{"formula": "orthorhombic Hf0.5Zr0.5O2(100) on amorphous SiO2", "case": "mean line of the regular Hf atoms inside the orthorhombic Hf0.5Zr0.5O2 in a stack", "xc": "HSE06 ΔSCF", "remark": "one small model of the interface; the alloy is an ordered stand-in", "difference of the Hf 4f binding energy from that of gaseous HfF4 (the solid's counted from the valence band maximum of orthorhombic Hf0.5Zr0.5O2, and the gas's from the vacuum level) [eV]": -11.66}
{"formula": "bixbyite Y2O3", "case": "interstitial oxygen, charge -1, spin 1/2, about C1 symmetry, nucleus: Y with 7 O at 2.25 to 2.46 Å, 2.46 Å from the atom with the most spin", "xc": "DFT-HSE06", "remark": "this charge is never the stable one", "spin-up minus spin-down electron count in the atom's Voronoi cell [electrons]": 0.005, "p-projected spin magnetization within the atom's PAW sphere [electrons]": 0.005, "atomic d spin population ρd (PAW sphere) [electrons]": 0.004, "f-orbital spin population in the atom's PAW sphere [electrons]": 0.003}